Computed values

At the r2SCAN+rVV10 level, the niobium sulfide Nb<sub>2</sub>S<sub>9</sub> (P-1) (at 300 K) shows a median mean free path of heat-carrying phonons of 28 nm, a median speed of heat-carrying phonons of 2.1 km s⁻¹ and a median relaxation time of heat-carrying phonons of 14 ps. At the r2SCAN+U level, CuFeO<sub>5</sub>P (Pnma) (at 600 K) shows a median mean free path of heat-carrying phonons of 15 nm, a median speed of heat-carrying phonons of 3.2 km s⁻¹ and a median relaxation time of heat-carrying phonons of 4.4 ps. According to r²SCAN, the sodium tantalum oxide Na<sub>5</sub>TaO<sub>5</sub> (C2/c) (at 600 K) has a median mean free path of heat-carrying phonons of 8.4 nm, a median speed of heat-carrying phonons of 2.7 km s⁻¹ and a median relaxation time of heat-carrying phonons of 2.8 ps. According to r²SCAN, Mg3WN3 (Cmcm) (at 300 K) has a median mean free path of heat-carrying phonons of 72 nm, a median speed of heat-carrying phonons of 3.5 km s⁻¹ and a median relaxation time of heat-carrying phonons of 18 ps. At the r²SCAN level, the barium aluminum nitride Ba<sub>3</sub>AlN<sub>3</sub> (P6<sub>3</sub>/m) (at 300 K) shows a median mean free path of heat-carrying phonons of 27 nm, a median speed of heat-carrying phonons of 1.9 km s⁻¹ and a median relaxation time of heat-carrying phonons of 14 ps. According to r2SCAN+rVV10, the strontium bismuth telluride SrBi<sub>2</sub>Te<sub>4</sub> (R-3m) (at 300 K) has a median mean free path of heat-carrying phonons of 29 nm, a median speed of heat-carrying phonons of 1.3 km s⁻¹ and a median relaxation time of heat-carrying phonons of 22 ps. According to r²SCAN, ZnBa<sub>2</sub>S<sub>2</sub>F<sub>2</sub> (P-4m2) (at 300 K) has a median mean free path of heat-carrying phonons of 22 nm, a median speed of heat-carrying phonons of 2.1 km s⁻¹ and a median relaxation time of heat-carrying phonons of 10 ps. According to r2SCAN+rVV10, the barium tin phosphide Ba<sub>4</sub>SnP<sub>4</sub> (P4<sub>2</sub>/nmc) (at 600 K) has a median mean free path of heat-carrying phonons of 28 nm, a median speed of heat-carrying phonons of 2.0 km s⁻¹ and a median relaxation time of heat-carrying phonons of 12 ps. At the r²SCAN level, the zinc beryllium sulfide Zn<sub>4</sub>BeS<sub>5</sub> (I-4m2) (at 600 K) shows a median mean free path of heat-carrying phonons of 96 nm, a median speed of heat-carrying phonons of 3.0 km s⁻¹ and a median relaxation time of heat-carrying phonons of 26 ps. According to r2SCAN+rVV10, the vanadium selenide VSe<sub>4</sub> (C2/c) (at 300 K) has a median mean free path of heat-carrying phonons of 32 nm, a median speed of heat-carrying phonons of 2.1 km s⁻¹ and a median relaxation time of heat-carrying phonons of 14 ps. At the r2SCAN+rVV10 level, chalcopyrite CdGeAs2 (I-42d) (at 300 K) shows a median mean free path of heat-carrying phonons of 220 nm, a median speed of heat-carrying phonons of 2.1 km s⁻¹ and a median relaxation time of heat-carrying phonons of 82 ps. According to r²SCAN, Ca2TiO4 (Pnma) (at 300 K) has a median mean free path of heat-carrying phonons of 36 nm, a median speed of heat-carrying phonons of 3.5 km s⁻¹ and a median relaxation time of heat-carrying phonons of 8.9 ps. According to r²SCAN, pyrite-type SnN<sub>2</sub> (at 600 K) has a median mean free path of heat-carrying phonons of 90 nm, a median speed of heat-carrying phonons of 4.3 km s⁻¹ and a median relaxation time of heat-carrying phonons of 19 ps. At the r²SCAN level, rhombohedral MoB<sub>2</sub> (at 600 K) shows a median mean free path of heat-carrying phonons of 100 nm, a median speed of heat-carrying phonons of 5.0 km s⁻¹ and a median relaxation time of heat-carrying phonons of 19 ps. At the r2SCAN+rVV10 level, InOCl (Pmmn) (at 600 K) shows a median mean free path of heat-carrying phonons of 16 nm, a median speed of heat-carrying phonons of 2.6 km s⁻¹ and a median relaxation time of heat-carrying phonons of 6.0 ps. At the r²SCAN level, CuSmCaO<sub>3</sub>Cl (P4/nmm) (at 300 K) shows a median mean free path of heat-carrying phonons of 4.1 nm, a median speed of heat-carrying phonons of 2.7 km s⁻¹ and a median relaxation time of heat-carrying phonons of 2.1 ps.